{"formula": "Ni3Au2(10-11) surface", "sg": "No. 166", "case": "4.7 Å film", "xc": "GGA-PBEsol", "mean distance to the closest neighbouring atom [Å]": 2.437, "distance between the top and bottom atomic planes of the slab [Å]": 3.845, "minimum interatomic distance [Å]": 2.347}
{"formula": "Fe3NiSi2(010) surface", "sg": "No. 38", "case": "3.9 Å film", "xc": "GGA-PBEsol", "mean distance to the closest neighbouring atom [Å]": 2.322, "distance between the top and bottom atomic planes of the slab [Å]": 2.373, "minimum interatomic distance [Å]": 2.297}
{"formula": "MoSi3C4(11-20) surface", "sg": "No. 156", "case": "4.6 Å film", "xc": "GGA-PBEsol", "mean distance to the closest neighbouring atom [Å]": 1.834, "distance between the top and bottom atomic planes of the slab [Å]": 3.290, "minimum interatomic distance [Å]": 1.766}
{"formula": "CaSb2", "sg": "P21/m", "case": "(010) surface, 10.7 Å film", "xc": "GGA-PBE", "mean distance to the closest neighbouring atom [Å]": 3.030, "distance between the top and bottom atomic planes of the slab [Å]": 8.896, "minimum interatomic distance [Å]": 2.835}
{"formula": "D023 ZrAl3", "sg": "I4/mmm", "case": "(100) surface, 4.0 Å film", "xc": "GGA-PBE", "mean distance to the closest neighbouring atom [Å]": 2.723, "distance between the top and bottom atomic planes of the slab [Å]": 3.052, "minimum interatomic distance [Å]": 2.596}
{"formula": "Ca2Bi(001) surface", "sg": "No. 139", "case": "8.5 Å film", "xc": "GGA-PBE", "mean distance to the closest neighbouring atom [Å]": 3.435, "distance between the top and bottom atomic planes of the slab [Å]": 5.652, "minimum interatomic distance [Å]": 3.421}
{"formula": "SnGeSSe", "sg": "Pmc21", "case": "(110) surface, 14.6 Å film", "xc": "GGA-PBEsol", "mean distance to the closest neighbouring atom [Å]": 2.496, "distance between the top and bottom atomic planes of the slab [Å]": 12.89, "minimum interatomic distance [Å]": 2.323}
{"formula": "L11 CoPt(10-10) surface", "case": "5.4 Å film", "xc": "GGA-PBEsol", "mean distance to the closest neighbouring atom [Å]": 2.479, "distance between the top and bottom atomic planes of the slab [Å]": 4.584, "minimum interatomic distance [Å]": 2.413}
{"formula": "RuCoSi2", "sg": "P21", "case": "(100) surface, 4.6 Å film", "xc": "GGA-PBEsol", "mean distance to the closest neighbouring atom [Å]": 2.308, "distance between the top and bottom atomic planes of the slab [Å]": 3.328, "minimum interatomic distance [Å]": 2.298}
{"formula": "Ta(110) surface", "sg": "No. 229", "case": "13.9 Å film", "xc": "GGA-PBEsol", "mean distance to the closest neighbouring atom [Å]": 2.793, "distance between the top and bottom atomic planes of the slab [Å]": 11.41, "minimum interatomic distance [Å]": 2.769}
{"formula": "rock-salt SrO", "sg": "Fm-3m", "case": "(001) surface, 15.6 Å film", "xc": "GGA-PBE", "mean distance to the closest neighbouring atom [Å]": 2.547, "distance between the top and bottom atomic planes of the slab [Å]": 12.95, "minimum interatomic distance [Å]": 2.508}
{"formula": "RuCoAl", "sg": "Cmcm", "case": "(001) surface, 8.5 Å film", "xc": "GGA-PBEsol", "mean distance to the closest neighbouring atom [Å]": 2.418, "distance between the top and bottom atomic planes of the slab [Å]": 6.834, "minimum interatomic distance [Å]": 2.319}
{"formula": "Co3NiB2(110) surface", "sg": "No. 42", "case": "3.6 Å film", "xc": "GGA-PBE", "mean distance to the closest neighbouring atom [Å]": 1.957, "distance between the top and bottom atomic planes of the slab [Å]": 2.446, "minimum interatomic distance [Å]": 1.834}
{"formula": "Ba2BiSb2(001) surface", "sg": "No. 71", "case": "5.0 Å film", "xc": "GGA-PBEsol", "mean distance to the closest neighbouring atom [Å]": 3.306, "distance between the top and bottom atomic planes of the slab [Å]": 3.826, "minimum interatomic distance [Å]": 3.203}
{"formula": "rutile VO2", "sg": "P42/mnm", "case": "(100) surface, 4.5 Å film", "xc": "GGA-PBEsol", "mean distance to the closest neighbouring atom [Å]": 1.789, "distance between the top and bottom atomic planes of the slab [Å]": 4.139, "minimum interatomic distance [Å]": 1.786}
{"formula": "LaNbO4", "sg": "I41/a", "case": "(001) surface, 8.8 Å film", "xc": "GGA-PBE", "mean distance to the closest neighbouring atom [Å]": 1.963, "distance between the top and bottom atomic planes of the slab [Å]": 7.637, "minimum interatomic distance [Å]": 1.832}
{"formula": "ordered CGe0.5Si2.5(010) surface", "sg": "No. 8", "case": "14.2 Å film", "xc": "GGA-PBE", "mean distance to the closest neighbouring atom [Å]": 1.901, "distance between the top and bottom atomic planes of the slab [Å]": 13.27, "minimum interatomic distance [Å]": 1.541}
{"formula": "ZrTiSnSe6", "sg": "No. 8", "case": "freestanding sheet, 1 layer", "xc": "PBE+D3(BJ)", "mean distance to the closest neighbouring atom [Å]": 2.606, "out-of-plane distance between the outermost atoms [Å]": 3.377, "lattice parameter a [Å]": 3.709, "unit-cell parameter b [Å]": 19.42}
{"formula": "Ni3Sn4(001) surface", "sg": "No. 12", "case": "15.3 Å film", "xc": "GGA-PBE", "mean distance to the closest neighbouring atom [Å]": 2.586, "distance between the top and bottom atomic planes of the slab [Å]": 13.37, "minimum interatomic distance [Å]": 2.494}
{"formula": "face-centered cubic Ag(111) surface", "case": "4.8 Å film", "xc": "GGA-PBE", "mean distance to the closest neighbouring atom [Å]": 2.934, "distance between the top and bottom atomic planes of the slab [Å]": 2.430, "minimum interatomic distance [Å]": 2.934}
{"formula": "GaAlNP(11-20) surface", "sg": "No. 156", "case": "8.7 Å film", "xc": "GGA-PBEsol", "mean distance to the closest neighbouring atom [Å]": 2.033, "distance between the top and bottom atomic planes of the slab [Å]": 8.242, "minimum interatomic distance [Å]": 1.802}
{"formula": "Hf2VRh", "sg": "P4/mmm", "case": "(110) surface, 4.5 Å film", "xc": "GGA-PBEsol", "mean distance to the closest neighbouring atom [Å]": 2.573, "distance between the top and bottom atomic planes of the slab [Å]": 2.421, "minimum interatomic distance [Å]": 2.553}
{"formula": "CsI", "case": "film with its surfaces parallel to the (110) planes, about 11 Å thick, with Rb for the outermost Cs", "xc": "GGA-PBE", "mean distance to the closest neighbouring atom [Å]": 3.700, "out-of-plane distance between the outermost atoms [Å]": 8.061, "substituent–host NN distance in the slab [Å]": 3.625}
{"formula": "rutile-type IrO2(001) surface", "case": "8.0 Å film", "xc": "GGA-PBE", "mean distance to the closest neighbouring atom [Å]": 1.932, "distance between the top and bottom atomic planes of the slab [Å]": 6.359, "minimum interatomic distance [Å]": 1.897}